{"formula": "originally adsorbate-free amorphous HfO₂ following oxygen-to-fluorine exchange (2.5 O removed per nm², 2 F added per O removed)", "case": "reaction O(surface) + 2 HF(g) → 2 F(surface) + H2O(g), 1.20 nm² surface cell", "xc": "r2SCAN+rVV10", "remark": "not checked against measurements; a rebuilt layer, which a real surface needn't reach; one patch of a glass that a learned potential made", "ΔEr averaged over coverage from 0 to this value [eV]": -2.48, "incremental reaction energy, averaged from 0.8 per nm² up to this coverage [eV]": -2.18}
{"formula": "Cl-covered Cu(100) at a coverage of 1.0 Cl atoms/nm², starting from the clean surface", "case": "reaction 1/2 Cl2(g) → Cl(surface), 1.01 nm² surface cell", "xc": "RPBE//r2SCAN+rVV10", "remark": "r2SCAN+rVV10 missed its lab check", "ΔEr averaged over coverage from 0 to this value [eV]": -1.63}
{"formula": "initially bare Si(100), with buckled dimers (p(2×2)), after adsorbing 3.4 H per nm²", "case": "reaction H(g) → H(surface), 1.18 nm² cell", "xc": "r2SCAN+rVV10", "remark": "this method missed its lab check on metals", "ΔEr averaged over coverage from 0 to this value [eV]": -3.40}
{"formula": "β-Si₃N₄(0001) with 6.0 NH₂ and 6.0 NH per nm², after replacing 0.7 NH₂ per nm² by F", "case": "reaction NH2(surface) + 1/2 F2(g) → F(surface) + 1/2 N2(g) + H2(g), 1.50 nm² surface cell", "xc": "rev-vdW-DF2//r2SCAN+rVV10", "remark": "not checked against measurements", "ΔEr averaged over coverage from 0 to this value [eV]": -2.81}
{"formula": "F-covered Al(110) at a coverage of 13.3 F atoms/nm², starting from the clean surface", "case": "reaction F(g) → F(surface), 0.90 nm² surface cell", "xc": "rev-vdW-DF2//r2SCAN+rVV10", "remark": "r2SCAN+rVV10 missed its lab check; a rebuilt layer, which a real surface needn't reach", "ΔEr averaged over coverage from 0 to this value [eV]": -5.76}